{"compound": "freestanding (0001)-oriented α-Al2O3 (corundum structure, R-3c) film 12 cation layers thick", "system": "orientation given in the axes of a 4.8 × 4.8 × 13.0 Å cell, both faces clean", "method": "r²SCAN+rVV10", "remark": "not checked against measurements", "surface energy γ (mean of both faces) [J/m²]": 2.15, "energy relative to the bulk α (corundum, R-3c) phase [meV per cation]": 218.4, "magnitude of the vacuum-level step across the film [eV]": 0.00}